Simulation summary

With transition-state theory with Eckart tunneling on PW6B95-D3(BJ)//ωB97X-D3(BJ), we obtain for the exchange reaction IrH(CO)4(g) + Al(CH3)3(g) → Ir(CH3)(CO)4(g) + AlH(CH3)2(g) (remark: not checked against measurements) a log₁₀[k∞(100 °C)/(cm³ molec⁻¹ s⁻¹)] of -38.4, a log₁₀[k∞(200 °C)/(cm³ molec⁻¹ s⁻¹)] of -33.4, a log₁₀[k∞(300 °C)/(cm³ molec⁻¹ s⁻¹)] of -30.1 and a log₁₀[k∞(400 °C)/(cm³ molec⁻¹ s⁻¹)] of -27.7.

With transition-state theory with Eckart tunneling on PBE0-D3(BJ)//ωB97X-D3(BJ), we obtain for the gas-phase abstraction Si(CH3)3(N(CH3)2) + CH3 → Si(CH3)3(N(CH2)(CH3)) + CH4 a log₁₀[k∞(100 °C)/(cm³ molec⁻¹ s⁻¹)] of -14.9, a log₁₀[k∞(200 °C)/(cm³ molec⁻¹ s⁻¹)] of -14.5, a log₁₀[k∞(300 °C)/(cm³ molec⁻¹ s⁻¹)] of -14.2 and a log₁₀[k∞(400 °C)/(cm³ molec⁻¹ s⁻¹)] of -13.9.

With transition-state theory with Eckart tunneling on ωB97M-V//ωB97X-D3(BJ), we obtain for the protonolysis reaction SiH(CH3)3(g) + HCl(g) → SiCl(CH3)3(g) + H2(g) (remark: this method missed its lab check on rates) a log₁₀[k∞(100 °C)/(cm³ molec⁻¹ s⁻¹)] of -30.8, a log₁₀[k∞(200 °C)/(cm³ molec⁻¹ s⁻¹)] of -27.0, a log₁₀[k∞(300 °C)/(cm³ molec⁻¹ s⁻¹)] of -24.5 and a log₁₀[k∞(400 °C)/(cm³ molec⁻¹ s⁻¹)] of -22.7.

Calculations on the protonolysis reaction TiBr4(g) + N2H4(g) → Ti(NH2NH)Br3(g) + HBr(g) with transition-state theory with Eckart tunneling on PBE0-D3(BJ)//ωB97X-D3(BJ) (remark: the same calculation in ωB97M-V missed its lab check on rates; one step's saddle wasn't found in DFT) yield a log₁₀[k∞(100 °C)/(cm³ molec⁻¹ s⁻¹)] of -11.2, a log₁₀[k∞(200 °C)/(cm³ molec⁻¹ s⁻¹)] of -11.7, a log₁₀[k∞(300 °C)/(cm³ molec⁻¹ s⁻¹)] of -12.1 and a log₁₀[k∞(400 °C)/(cm³ molec⁻¹ s⁻¹)] of -12.3.

Calculations on the gas-phase reaction Si(CH3)3(OCH3) + cyclo[OSiH2OSiH2] → Si(CH3)3(OSiH2OSiH2OCH3) (second reactant: a molecular model of a siloxane ring of two Si; surface modeled: silica) with transition-state theory with Eckart tunneling on PBE0-D3(BJ)//ωB97X-D3(BJ) (remark: not checked against measurements) yield a log₁₀[k∞(100 °C)/(cm³ molec⁻¹ s⁻¹)] of -20.1, a log₁₀[k∞(200 °C)/(cm³ molec⁻¹ s⁻¹)] of -19.3, a log₁₀[k∞(300 °C)/(cm³ molec⁻¹ s⁻¹)] of -18.7 and a log₁₀[k∞(400 °C)/(cm³ molec⁻¹ s⁻¹)] of -18.2.

Calculations on the gas-phase reaction RuO4 + HOSiH2OSiH2OH → RuO3(OSiH2OSiH2OH)(OH) (path: proton relay through the neighboring OH; second reactant: a molecular model of a pair of neighbouring silanols; surface modeled: silica) with transition-state theory with Eckart tunneling on r2SCAN-D4//ωB97X-D3(BJ) (remark: not checked against measurements; the direct proton transfer may be lower) yield a log₁₀[k∞(100 °C)/(cm³ molec⁻¹ s⁻¹)] of -30.1, a log₁₀[k∞(200 °C)/(cm³ molec⁻¹ s⁻¹)] of -27.1, a log₁₀[k∞(300 °C)/(cm³ molec⁻¹ s⁻¹)] of -25.2 and a log₁₀[k∞(400 °C)/(cm³ molec⁻¹ s⁻¹)] of -23.8.

With transition-state theory with Eckart tunneling on PBE0-D3(BJ)//ωB97X-D3(BJ), we obtain for the gas-phase reaction Ru(cyclo[CHCHCHCHN])(EtCp) + Si(OH)(NH2)3 → Ru(cyclo[CHCHCHCHN])(OSi(NH2)3) + EtCpH (second reactant: a molecular model of a silanol on nitride; surface modeled: silicon nitride; EtCpH: 1-ethylcyclopentadiene) (remark: not checked against measurements; another of the model's groups binds in the highest saddle, which may lie too low; part of the path wasn't followed, so the barrier may be higher) a log₁₀[k∞(100 °C)/(cm³ molec⁻¹ s⁻¹)] of -39.1, a log₁₀[k∞(200 °C)/(cm³ molec⁻¹ s⁻¹)] of -34.5, a log₁₀[k∞(300 °C)/(cm³ molec⁻¹ s⁻¹)] of -31.4 and a log₁₀[k∞(400 °C)/(cm³ molec⁻¹ s⁻¹)] of -29.3.

With transition-state theory with Eckart tunneling on ωB97M-V//ωB97X-D3(BJ), we obtain for the gas-phase reaction CH3C(O)OH + Si(OCH3)(OSiH3)3 → Si(OH)(OSiH3)3 + CH3OC(CH3)O (second reactant: a molecular model of a methoxy group; surface modeled: silica) (remark: not checked against measurements) a log₁₀[k∞(100 °C)/(cm³ molec⁻¹ s⁻¹)] of -50.9, a log₁₀[k∞(200 °C)/(cm³ molec⁻¹ s⁻¹)] of -43.6, a log₁₀[k∞(300 °C)/(cm³ molec⁻¹ s⁻¹)] of -38.8 and a log₁₀[k∞(400 °C)/(cm³ molec⁻¹ s⁻¹)] of -35.3.

Calculations on the Ga(CH3CH)(C2H5)2 + H2 abstraction channel of the gas-phase H + Ga(C2H5)3 reaction with transition-state theory with Eckart tunneling on PBE0-D3(BJ)//ωB97X-D3(BJ) yield a log₁₀[k∞(100 °C)/(cm³ molec⁻¹ s⁻¹)] of -11.3, a log₁₀[k∞(200 °C)/(cm³ molec⁻¹ s⁻¹)] of -11.0, a log₁₀[k∞(300 °C)/(cm³ molec⁻¹ s⁻¹)] of -10.8 and a log₁₀[k∞(400 °C)/(cm³ molec⁻¹ s⁻¹)] of -10.7.

Calculations on the In(CH2)(CH3)2 + CH4 abstraction channel of the gas-phase In(CH3)3 + CH3 reaction with transition-state theory with Eckart tunneling on CCSD(T)//ωB97X-D3(BJ) (remark: this method's rates of abstraction were about tenfold off measurements; its basis overbinds saddles with such heavy atoms, so the barrier is probably too low) yield a log₁₀[k∞(100 °C)/(cm³ molec⁻¹ s⁻¹)] of -19.3, a log₁₀[k∞(200 °C)/(cm³ molec⁻¹ s⁻¹)] of -18.1, a log₁₀[k∞(300 °C)/(cm³ molec⁻¹ s⁻¹)] of -17.3 and a log₁₀[k∞(400 °C)/(cm³ molec⁻¹ s⁻¹)] of -16.6.

With transition-state theory with Eckart tunneling on PW6B95-D3(BJ)//ωB97X-D3(BJ), we obtain for the gas-phase protolysis Ru(CH3)Cp(CO)2 + N2H4 → Ru(NH2NH)Cp(CO)2 + CH4 (remark: the same calculation in ωB97M-V missed its lab check on rates) a log₁₀[k∞(100 °C)/(cm³ molec⁻¹ s⁻¹)] of -39.4, a log₁₀[k∞(200 °C)/(cm³ molec⁻¹ s⁻¹)] of -34.4, a log₁₀[k∞(300 °C)/(cm³ molec⁻¹ s⁻¹)] of -30.9 and a log₁₀[k∞(400 °C)/(cm³ molec⁻¹ s⁻¹)] of -28.5.

Calculations on the SiF3 + HF abstraction channel of the gas-phase H + SiF4 reaction with transition-state theory with Eckart tunneling on CCSD(T)//ωB97X-D3(BJ) (remark: this method's rates of abstraction were about tenfold off measurements) yield a log₁₀[k∞(100 °C)/(cm³ molec⁻¹ s⁻¹)] of -37.4, a log₁₀[k∞(200 °C)/(cm³ molec⁻¹ s⁻¹)] of -31.5, a log₁₀[k∞(300 °C)/(cm³ molec⁻¹ s⁻¹)] of -27.7 and a log₁₀[k∞(400 °C)/(cm³ molec⁻¹ s⁻¹)] of -24.9.

Calculations on the gas-phase oxidative addition of NH3 to Ir(CH2CHCH2)(CO)3 to form IrH(CH2CHCH2)(NH2)(CO)3 with transition-state theory with Eckart tunneling on r2SCAN-D4//ωB97X-D3(BJ) (remark: the same calculation in ωB97M-V missed its lab check on rates; may be far slower at low pressure) yield a log₁₀[k∞(100 °C)/(cm³ molec⁻¹ s⁻¹)] of -36.9, a log₁₀[k∞(200 °C)/(cm³ molec⁻¹ s⁻¹)] of -31.9, a log₁₀[k∞(300 °C)/(cm³ molec⁻¹ s⁻¹)] of -28.6 and a log₁₀[k∞(400 °C)/(cm³ molec⁻¹ s⁻¹)] of -26.2.

Calculations on the gas-phase oxidative addition Pt(CH3)2(cod) + HI → PtH(CH3)2(cod)I (cod: 1,5-cyclooctadiene) with transition-state theory with Eckart tunneling on PW6B95-D3(BJ)//ωB97X-D3(BJ) (remark: the same calculation in ωB97M-V missed its lab check on rates; may be far slower at low pressure) yield a log₁₀[k∞(100 °C)/(cm³ molec⁻¹ s⁻¹)] of -20.4, a log₁₀[k∞(200 °C)/(cm³ molec⁻¹ s⁻¹)] of -19.0, a log₁₀[k∞(300 °C)/(cm³ molec⁻¹ s⁻¹)] of -18.2 and a log₁₀[k∞(400 °C)/(cm³ molec⁻¹ s⁻¹)] of -17.5.

With transition-state theory with Eckart tunneling on PBE0-D3(BJ)//ωB97X-D3(BJ), we obtain for the gas-phase abstraction TaI5 + CH3 → TaI4 + CH3I (remark: not checked against measurements; strong spin-orbit coupling is left out) a log₁₀[k∞(100 °C)/(cm³ molec⁻¹ s⁻¹)] of -12.3, a log₁₀[k∞(200 °C)/(cm³ molec⁻¹ s⁻¹)] of -12.3, a log₁₀[k∞(300 °C)/(cm³ molec⁻¹ s⁻¹)] of -12.3 and a log₁₀[k∞(400 °C)/(cm³ molec⁻¹ s⁻¹)] of -12.3.

With transition-state theory with Eckart tunneling on r2SCAN-D4//ωB97X-D3(BJ), we obtain for vapor-phase SiCl2 insertion into a bond of TiBr4 producing Ti(SiBrCl2)Br3 (remark: the same calculation in ωB97M-V missed its lab check on rates; part of the path wasn't followed, so the barrier may be higher; may be far slower at low pressure) a log₁₀[k∞(100 °C)/(cm³ molec⁻¹ s⁻¹)] of -17.3, a log₁₀[k∞(200 °C)/(cm³ molec⁻¹ s⁻¹)] of -16.7, a log₁₀[k∞(300 °C)/(cm³ molec⁻¹ s⁻¹)] of -16.2 and a log₁₀[k∞(400 °C)/(cm³ molec⁻¹ s⁻¹)] of -15.9.